First-principles data

We ran HSE06 on an O vacancy with 2 N in place of 2 O beside it near the interface of amorphous Al2O3 on β-Ga2O3(-201) (1.1 Å into the β-Ga2O3 from interface 1) (remark: one site in one model; a metastable level; this method missed its lab check) and found that its thermodynamic transition level ε(0/-1) relative to the β-Ga2O3 VBM is 3.36 eV and its thermodynamic transition level ε(-1/-2) relative to the β-Ga2O3 VBM is 3.15 eV.